Simulation summary

SrHgBr4 (#88)
functional: r2SCAN+rVV10
splitting of the top two valence bands: 0.00 eV

Ni3Ir (#59)
functional: r2SCAN meta-GGA
occupation n_3d per Ni atom: 8.8
EF-referenced center of mass of the occupied Ni 3d partial DOS: -2.34 eV
occupation n_5d per Ir atom: 8.1
EF-referenced center of mass of the occupied Ir 5d partial DOS: -3.60 eV